DFT results

We ran r2SCAN with half a core hole on an O atom (neighbours Ga at 1.98 Å (which has 4 O), In at 2.13 Å (5 O), Zn at 2.16 Å (5 O), In at 2.20 Å (5 O); 2.27 Å from the defect) at an O vacancy (charge +2; the missing O was bonded to 1 In, 2 Ga and 1 Zn; nearest metals Ga at 2.3 Å, In at 2.4 Å, Ga at 2.5 Å, Ga at 2.8 Å and Zn at 2.9 Å) in amorphous InGaZnO4 (remark: such values missed their lab check; a learned potential made the glass) and found that its O K-edge NEXAFS onset shift referenced to the same atom without the defect is 0.09 eV and its shift of the intensity-weighted mean energy of the O K-edge absorption vs. the same atom with the defect absent is 0.54 eV.